Simulation summary

Compound; Symmetry; Method; Density of states within about 0.4 eV of the Fermi level [states/eV per atom]; Energy of mixing from Zr4C2PSe and Zr4C2AsSe in the P-6m2 structure [meV/atom]
Zr12C6AsP2Se3; P-62m, #189; r²SCAN+SOC; 0.344; 1.979